Computed values

Within r²SCAN with spin–orbit coupling, monoclinic NaCeVO5 (C2/c) is found to have a valence-band spin splitting Δ_v of 0.00 meV, a valence-band spin-splitting coefficient α of 0.00 eV Å, a magnitude of the conduction-band spin splitting of 0.00 meV and a linear spin-splitting coefficient of the conduction band of 0.00 eV Å. Within r²SCAN with spin–orbit coupling, Cs3RbK2Cl6 (C2/m) is found to have a valence-band spin splitting Δ_v of 0.00 meV, a valence-band spin-splitting coefficient α of 0.00 eV Å, a magnitude of the conduction-band spin splitting of 0.00 meV and a linear spin-splitting coefficient of the conduction band of 0.00 eV Å. triclinic ThS2Br2 (P-1) was studied in r²SCAN with spin–orbit coupling, where its valence-band spin splitting Δ_v equals 0.00 meV, its valence-band spin-splitting coefficient α equals 0.00 eV Å, its magnitude of the conduction-band spin splitting equals 0.00 meV and its linear spin-splitting coefficient of the conduction band equals 0.00 eV Å. Within r²SCAN with spin–orbit coupling, Sr3SnH2 (Cmcm) is found to have a valence-band spin splitting Δ_v of 0.00 meV, a valence-band spin-splitting coefficient α of 0.00 eV Å, a magnitude of the conduction-band spin splitting of 0.00 meV and a linear spin-splitting coefficient of the conduction band of 0.00 eV Å. triclinic C15H9N3O2 (P-1) was studied in r²SCAN with spin–orbit coupling, where its valence-band spin splitting Δ_v equals 0.00 meV, its valence-band spin-splitting coefficient α equals 0.00 eV Å, its magnitude of the conduction-band spin splitting equals 0.00 meV and its linear spin-splitting coefficient of the conduction band equals 0.00 eV Å. triclinic C12H14O16Zn3 (P-1) was studied in r²SCAN with spin–orbit coupling, where its valence-band spin splitting Δ_v equals 0.00 meV, its valence-band spin-splitting coefficient α equals 0.00 eV Å, its magnitude of the conduction-band spin splitting equals 0.00 meV and its linear spin-splitting coefficient of the conduction band equals 0.00 eV Å. K4HgP2 (R-3m) was studied in r²SCAN with spin–orbit coupling, where its valence-band spin splitting Δ_v equals 0.00 meV, its valence-band spin-splitting coefficient α equals 0.00 eV Å, its magnitude of the conduction-band spin splitting equals 0.00 meV and its linear spin-splitting coefficient of the conduction band equals 0.00 eV Å. C20S2F14 (C2/m) was studied in r²SCAN with spin–orbit coupling, where its valence-band spin splitting Δ_v equals 0.00 meV, its valence-band spin-splitting coefficient α equals 0.00 eV Å, its magnitude of the conduction-band spin splitting equals 0.00 meV and its linear spin-splitting coefficient of the conduction band equals 0.00 eV Å. Within r²SCAN with spin–orbit coupling, monoclinic K2Pb2USe6 (C2/m) is found to have a valence-band spin splitting Δ_v of 0.00 meV, a valence-band spin-splitting coefficient α of 0.00 eV Å, a magnitude of the conduction-band spin splitting of 0.00 meV and a linear spin-splitting coefficient of the conduction band of 0.00 eV Å. trigonal RbPbP (P3m1) was studied in r²SCAN with spin–orbit coupling, where its valence-band spin splitting Δ_v equals 53 meV, its magnitude of the conduction-band spin splitting equals 160 meV and its linear spin-splitting coefficient of the conduction band equals 2.0 eV Å. triclinic C15H10BrClO2S (P-1) was studied in r²SCAN with spin–orbit coupling, where its valence-band spin splitting Δ_v equals 0.00 meV, its valence-band spin-splitting coefficient α equals 0.00 eV Å, its magnitude of the conduction-band spin splitting equals 0.00 meV and its linear spin-splitting coefficient of the conduction band equals 0.00 eV Å. Within r²SCAN with spin–orbit coupling, orthorhombic RbAgSe4 (P212121) is found to have a valence-band spin splitting Δ_v of 20 meV, a valence-band spin-splitting coefficient α of 0.24 eV Å and a magnitude of the conduction-band spin splitting of 1 meV. tetragonal BaSrTiO4 (I4mm) was studied in r²SCAN with spin–orbit coupling, where its valence-band spin splitting Δ_v equals 48 meV and its magnitude of the conduction-band spin splitting equals 0.00 meV. Within r²SCAN with spin–orbit coupling, Sr2Sb2S5 (Ima2) is found to have a valence-band spin splitting Δ_v of 39 meV, a valence-band spin-splitting coefficient α of 1.1 eV Å, a magnitude of the conduction-band spin splitting of 81 meV and a linear spin-splitting coefficient of the conduction band of 1.6 eV Å. Within r²SCAN with spin–orbit coupling, monoclinic C5H6O4S3 (C2/c) is found to have a valence-band spin splitting Δ_v of 0.00 meV, a valence-band spin-splitting coefficient α of 0.00 eV Å, a magnitude of the conduction-band spin splitting of 0.00 meV and a linear spin-splitting coefficient of the conduction band of 0.00 eV Å. trigonal Cs3Cd2SnF9 (P-3m1) was studied in r²SCAN with spin–orbit coupling, where its valence-band spin splitting Δ_v equals 0.00 meV, its valence-band spin-splitting coefficient α equals 0.00 eV Å, its magnitude of the conduction-band spin splitting equals 0.00 meV and its linear spin-splitting coefficient of the conduction band equals 0.00 eV Å. cubic Zr3Pt3As4 (I-43d) was studied in r²SCAN with spin–orbit coupling, where its valence-band spin splitting Δ_v equals 72 meV and its magnitude of the conduction-band spin splitting equals 2 meV. Within r²SCAN with spin–orbit coupling, monoclinic Cs2CaCd2Se4 (C2/m) is found to have a valence-band spin splitting Δ_v of 0.00 meV, a valence-band spin-splitting coefficient α of 0.00 eV Å, a magnitude of the conduction-band spin splitting of 0.00 meV and a linear spin-splitting coefficient of the conduction band of 0.00 eV Å. Within r²SCAN with spin–orbit coupling, trigonal ThAu2P2 (P-3m1) is found to have a valence-band spin splitting Δ_v of 0.00 meV, a valence-band spin-splitting coefficient α of 0.00 eV Å, a magnitude of the conduction-band spin splitting of 0.00 meV and a linear spin-splitting coefficient of the conduction band of 0.00 eV Å. Within r²SCAN with spin–orbit coupling, tetragonal Ca4NpN5 (I4/m) is found to have a valence-band spin splitting Δ_v of 0.00 meV, a valence-band spin-splitting coefficient α of 0.00 eV Å, a magnitude of the conduction-band spin splitting of 0.00 meV and a linear spin-splitting coefficient of the conduction band of 0.00 eV Å. Within r²SCAN with spin–orbit coupling, C11H12Cl3NO3 (P-1) is found to have a valence-band spin splitting Δ_v of 0.00 meV, a valence-band spin-splitting coefficient α of 0.00 eV Å, a magnitude of the conduction-band spin splitting of 0.00 meV and a linear spin-splitting coefficient of the conduction band of 0.00 eV Å. triclinic Cu3AuS2 (P1) was studied in r²SCAN with spin–orbit coupling, where its valence-band spin splitting Δ_v equals 0.00 meV, its valence-band spin-splitting coefficient α equals 0.10 eV Å, its magnitude of the conduction-band spin splitting equals 8 meV and its linear spin-splitting coefficient of the conduction band equals 0.25 eV Å. Within r²SCAN with spin–orbit coupling, KAu2AsS4 (I222) is found to have a valence-band spin splitting Δ_v of 33 meV, a valence-band spin-splitting coefficient α of 0.27 eV Å, a magnitude of the conduction-band spin splitting of 2 meV and a linear spin-splitting coefficient of the conduction band of 0.15 eV Å. orthorhombic Ag2WO4 (Pnnm) was studied in r²SCAN with spin–orbit coupling, where its valence-band spin splitting Δ_v equals 0.00 meV, its valence-band spin-splitting coefficient α equals 0.00 eV Å, its magnitude of the conduction-band spin splitting equals 0.00 meV and its linear spin-splitting coefficient of the conduction band equals 0.00 eV Å.